Calculations on a Hf dopant on an Y site complexed with an O interstitial (Hf_Y–O_i) in cubic Y2O3 (charge 0, spin 1/2, on the Y site with 6 O at a mean 2.28 Å, about C1 symmetry, nucleus: O with 1 Hf at 2.11 Å, 1 O at 2.16 Å and 3 Y at 2.29 to 2.52 Å, part of the defect and with the most spin) with DD-PBE0 on HSE06 geometries (remark: this charge is never the stable one) yield an a_iso(¹⁷O) of -54.7 MHz, an anisotropic ¹⁷O hyperfine coupling constant b (A∥ = a + 2b) of -96.2 MHz, a quadrupolar coupling constant χ of oxygen-17 of -10.9 MHz and a Voronoi spin population of the atom of 0.610 electrons.

Calculations on a surface Ta atom (bonded to 5 N, and to N of the adsorbate; 0.3 Å below the adsorbate-free surface's top heavy atom; Ta-N 2.08 to 2.45 Å, Ta-adsorbate N 1.93 Å) beside reacted W(NtBu)2(NMe2)2 (split into C10H24N3W (on N and Ta) and C2H6N (on Ta)) on bare cubic TaN(100), distorted (coverage 0.65 per nm²) with RPBE ΔSCF on r2SCAN+rVV10 geometries (remark: its lab check passed, but had no case like this; the thin slab distorts; the surface is metastable, as it has a lower form; the slab is probably too thin, so it may be 0.4 eV off; other products may be lower) yield a Ta 4f7/2 binding energy shift relative to the substrate peak of 0.48 eV.

With r2SCAN on r2SCAN+rVV10 geometries, we obtain for the reaction Si-O + HCl → Si-Cl + H-O of one molecule with one Si-O bond in a-SiO_x with x = 1.5 (simulation cell: Si44O66) (at the bond with the lowest transition state found) (remark: barely checked against measurements; the glass is a bond-switching model; probably about 0.2 eV too low, to judge by coupled cluster on molecules) an energy barrier relative to the most stable pre-reaction complex at the bond of 0.65 eV.

With LDA, we obtain for Ga-Gd co-doped h-BN-like AlN (8.33% Ga, 8.33% Gd of cation sites), constrained to be planar (stress-free, one quasi-random Al40Ga4Gd4N48 cell) (remark: not checked against measurements) an energy relative to the wurtzite-type (B4) structure of 224.9 meV per formula unit.